Simulation summary

Task: estimate the r²SCAN+rVV10 result for the tantalum iodide TaI$_{4}$ [P$\bar{1}$].
Answer: Ta 5d electron count per atom (filled states) 3.8, occupied Ta 5d band center relative to the valence band maximum -3.00 eV, I 5p electron count per atom (filled states) 5.1 and occupied I 5p band center relative to the valence band maximum -2.60 eV

Task: estimate the r2SCAN meta-GGA result for the 121Sb Mössbauer spectrum of titanium copper antimonide Ti$_{5}$CuSb$_{3}$ [P6$_{3}$/mcm].
Answer: isomer shift at Sb nuclei (InSb standard) 1.97 mm/s, Sb quadrupole coupling constant 2.71 mm/s, electric field gradient V$_{zz}$ at Sb -6.17 ×10²¹ V/m² and Sb quadrupolar asymmetry parameter η$_{Q}$ 0.87

Q: What does r2SCAN meta-GGA give for intermetallic La$_{2}$Pt$_{4}$Ga$_{3}$ [Cmce]?
A: The worst-axis ρ$_{0λ}$ is 30.7 ×10⁻¹⁶ Ω m².

Task: estimate the r²SCAN+rVV10 result for La$_{6}$Sb$_{3}$P$_{2}$Te [C2/m].
Answer: perceptual lightness L* 64, CIE a* 0.00, CIELAB b* -4 and CIELAB chroma C* 4

Q: What does r²SCAN+U+rVV10 give for RbIn2TiI6 [P1]?
A: The volume is 42.2 Å^3/atom.

Q: What does HSE06 hybrid DFT give for the cesium cerium actinium sulfide Cs$_{3}$Ce$_{2}$AcS$_{6}$ [C2/m]?
A: The theoretical min. direct gap is 3.01 eV.

Q: What does r²SCAN+rVV10 give for the 119Sn Mössbauer spectrum of Sn$_{2}$GeS$_{4}$ [Cm]?
A: The tin isomer shift referenced to SnO$_{2}$ or CaSnO$_{3}$ is 3.51 mm/s, the tin quadrupole splitting Δ is -1.09 mm/s, the electric field gradient V$_{zz}$ at Sn is 12.5 ×10²¹ V/m² and the Sn quadrupolar asymmetry parameter η$_{Q}$ is 0.57.

Task: estimate the r²SCAN+rVV10 result for the rubidium cerium neptunium sulfide Rb$_{4}$CeNp$_{3}$S$_{8}$ [R$\bar{3}$m].
Answer: ab-plane effective electron mass 0.50 m_e and electron effective mass along c 0.77 m_e